Compound  Case  Functional  Remark  Reactant adsorption energy (negative if bound) [eV]  Reaction energy after desorption of the gaseous product, relative to the separated reactants [eV]  E(adsorbed products) − E(separated reactants), before desorption [eV]  E_des (product) [eV]
silicon (100)-(2×1) surface, dimer dangling bonds each saturated by one H  reaction Si-H* + SiMe3(NC4H8) → Si-SiMe3* + pyrrolidine (ligand exchange on a hydrogen-ended surface), 1.18 nm² cell  ωB97M-V//r²SCAN+rVV10  not checked against measurements  -0.62  0.16  -0.27  0.44